Q: What does RPBE//rev-vdW-DF2 give for N<sub>2</sub>O* → NO* + N* on acac-precovered Rh(111) (1.9 acac/nm²) (1.57 nm² cell, acac: acetylacetonate)?
A: The reverse activation barrier from the separately adsorbed products is 2.15 eV and the transition-state energy referenced to the vapor-phase reactant is 0.75 eV.

Q: What does optB88-vdW//rev-vdW-DF2 give for SiHCH3 adsorbed on Ni/Si-terminated NiSi(010) (axes b < a < c) (remark: the same calculation in rev-vdW-DF2 missed its lab check; some starts fell apart, so it may be short-lived)?
A: The E<sub>f</sub> [CH<sub>4</sub>(g)/SiH<sub>4</sub>(g)/H<sub>2</sub>(g) reference] is -0.92 eV.

Task: estimate the ωB97M-V/C-PCM//B3LYP-D4 result for the Si-C bond scission of SiF<sub>3</sub>-CH<sub>2</sub>Cl by water in aqueous solution (cluster model of an as-made or plasma-exposed low-k film) (3 additional explicit water molecules, pure water, associative mechanism) (remark: this method missed its lab check; no saddle was found, so a constrained structure stands in for it).
Answer: relative Gibbs energy of TS1 (Si-O formation, 25 °C, separated reactants taken as zero) 25.7 kJ/mol

Task: estimate the DFT-r2SCAN result for an O vacancy near the interface of SiO2 on Si(001) (model 3) (5.7 Å into the amorphous SiO2 from interface 1, total charge 0, reaction: Si-Si + NH3 → Si-NH2 + H-Si) (remark: one path at one site in one model; an end point may not be fully relaxed; may include a change elsewhere in the stack; not checked against measurements).
Answer: energy of the reaction-path end point relative to the neutral site and NH<sub>3</sub> at infinite separation -1.52 eV

Q: What does DFT-r2SCAN give for an O atom (bonded to 2 Ga and 1 Zn at 1.83 to 1.93 Å) in amorphous indium gallium zinc oxide with an atomic ratio of In:Ga:Zn = 1:3:2 (defect-free, melt-quenched sample 6) (remark: such values missed their lab check; a learned potential made the glass)?
A: The NQCC C_Q for ¹⁷O is 5.37 MHz and the quadrupolar asymmetry parameter η<sub>Q</sub> is 0.55.

Q: What does DD-PBE0 on HSE06 geometries give for a substitutional germanium impurity at the yttrium site next to a substitutional calcium impurity at the yttrium site in C-type O<sub>3</sub>Y<sub>2</sub> (charge +2, spin 1, on the Y site with 6 O at a mean 2.28 Å and the Y site with 6 O at a mean 2.28 Å, about C1 symmetry, nucleus: Ca with 6 O at 2.30 to 2.68 Å, part of the defect, 2.38 Å from the atom with the most spin)?
A: The ⁴³Ca quadrupolar coupling constant C<sub>Q</sub> is -4.49 MHz and the net spin within the atom's Voronoi cell is -0.004 electrons.

Q: What does DFT-r2SCAN give for hydrogen in an interstitial position in zinc-blende SZn in No. 216 (charge +1, C3v symmetry, local vibrational mode: the 4th highest of 4 found about its light atoms, mostly of atoms other than the defect's H, in a phonon gap) (remark: its lab check passed, but had no case like this)?
A: The harmonic wavenumber ν̃ is 229 1/cm and the harmonic wavenumber ω for ³⁴S labelling of a single ³²S site at a distance of 1.34 Å from the defect H atom is 227 1/cm.

Task: estimate the HSE06 on r2SCAN geometries result for a Zn atom (bonded to 4 O and 1 H; to 4 O without the defect; 1.76 Å from the defect) at interstitial H (charge -1; as H on metal; nearest metals Ga at 1.6 Å, Zn at 1.8 Å, Ga at 3.0 Å, Ga at 3.1 Å and Ga at 3.2 Å) in gallium zinc oxide (amorphous, 2 Ga per 1 Zn) (remark: such values missed their lab check; a learned potential made the glass; usually not the lowest form at this charge; includes a lasting rearrangement of the glass).
Answer: ⁶⁷Zn NQCC (C_Q) 20.3 MHz

Q: What does ωB97X-D3(BJ) give for the reactant complex of the gas-phase abstraction Co(tmeda)Cl2 + Cl → Co(CH3N(CH2)CH2CH2N(CH3)CH3)Cl2 + HCl (triplet; tmeda: tetramethylethylenediamine)?
A: The molar entropy at 298 K and 1 bar referenced to the isolated reactants is -151.6 J/(mol K), the length of the extra cobalt-chlorine bond connecting the two reaction partners is 2.22 Å, the Mayer bond index of the additional Co–Cl bond joining the two reactants is 0.88, the net Hirshfeld charge on the first reactant moiety is 0.27 e and the excess of spin-up over spin-down electrons on the first reactant's atoms is 1.90.

Q: What does LAK on r2SCAN geometries give for an H atom (neighbours Ga at 1.93 Å (which has 4 O), In at 2.00 Å (5 O), In at 2.23 Å (3 O); nearest O at 2.45 and 2.52 Å) at an O vacancy with one H 2.6 Å away (charge -1; as H on metal; the missing O was bonded to 3 In and 1 Ga; the metals nearest to the vacant site are In at 1.7 Å, Ga at 2.2 Å, In at 2.2 Å, Ga at 2.5 Å and Ga at 3.5 Å) in indium gallium oxide (amorphous, 2 In per 1 Ga) (remark: such values missed their lab check, which had only other elements; a learned potential made the glass; metals trap two of the electrons, and in HSE06 such forms are almost never as stable as charge +1)?
A: The ²H quadrupole coupling constant C_Q is 0.032 MHz and the quadrupolar asymmetry parameter η<sub>Q</sub> is 0.81.

Q: What does r2SCAN+rVV10 give for a shorted capacitor of polar (Pca21) HfO2 (001) between Ti-ended TiC(111) electrodes (8 cation planes thick, rock-salt TiC strained to fit the film, abrupt single-domain model, polarization counted from cubic fluorite) (remark: not checked against measurements; the film became distorted at an interface)?
A: The film-center-to-bulk ratio of out-of-plane polarization is 93 %.

Task: estimate the r2SCAN+rVV10 result for a shorted capacitor of polar (Pca21) Hf0.5Zr0.5O2 (001) between Si-ended CoSi2(001) electrodes (8 cation planes thick, ordered alloy, fluorite-type CoSi2 strained to fit the film, abrupt single-domain model, polarization counted from cubic fluorite, with 1 O added for each outermost cation at its top interface, at the bottom electrode) (remark: this method missed its lab check; the electrode is strained by up to 5.1%; an electrode reconstructed; includes any change in the interface's bonding).
Answer: ferroelectric modulation of the electron barrier height (polarisation away from minus towards the electrode) -0.03 eV and effective screening length -0.002 Å